Calculations on the (11-20) surface of Nb2CN (P3m1) (8.3 Å film) with vdW-DF-C09 (remark: doubtful: it includes the strain energy of another functional's geometry) yield an E_surf of 1.93 J/m2.
Calculations on the (110) surface of WAlAs (I4mm) (11.6 Å film) with optB88-vdW (remark: doubtful: it includes the strain energy of another functional's geometry) yield an E_surf of 1.86 J/m2.
With DFT (PBE), we obtain for the (110) surface of cristobalite-like GeSe2 (I-42d) (6.1 Å film) (remark: doubtful: it includes the strain energy of another functional's geometry) an E_surf of 0.48 J/m2.
Calculations on the (100) face of NaBiS2 (sodium bismuth sulfide) (Fdd2, #43) (6.1 Å thick film) with revPBE+D3(BJ) (remark: doubtful: it includes the strain energy of another functional's geometry) yield an E_surf of 0.89 J/m2.
Calculations on the (100) surface of LaFe2Si2 (I4/mmm) (8.1 Å film) with DFT (PBE) (remark: doubtful) yield an E_surf of 1.99 J/m2.
Calculations on the (110) face of CdO (cadmium(II) oxide) (Fm-3m, #225) (5.0 Å thick film) with MACE-MPA-0 (machine-learned potential) yield an E_surf of 1.16 J/m2. When CdO (Fm-3m) is measured, the mean surface energy is 0.5 J/m² (rough surface enthalpy from heat of dissolution of powder, heat of solution calorimetry).
With WC, we obtain for the (010) face of InSn (C2/m, #12) (6.8 Å thick film) (remark: doubtful: it includes the strain energy of another functional's geometry) an E_surf of 0.44 J/m2.
Calculations on the (111) surface of MgCd3 (Pm-3m) (7.7 Å film) with PBE+D3(BJ) (remark: doubtful: it includes the strain energy of another functional's geometry) yield an E_surf of 0.73 J/m2.
With SevenNet-l3i5+D3(BJ) (machine-learned potential), we obtain for the (001) face of ScAlO3 (scandium aluminate) (C2/m, #12) (11.5 Å thick film) an E_surf of 1.86 J/m2.
Calculations on the (110) face of cubic lanthanum trihydride (7.8 Å thick film) with DFT (r2SCAN) yield an E_surf of 0.75 J/m2.
Calculations on the (100) face of AsIn3P2 (I4/mmm, #139) (7.8 Å thick film) with PET-MAD-S 1.6 (machine-learned potential) yield an E_surf of 0.63 J/m2.
With DFT (PBE), we obtain for the (11-20) face of HgMg2Te5Zn2 (R3m, #160) (9.0 Å thick film) an E_surf of 0.21 J/m2.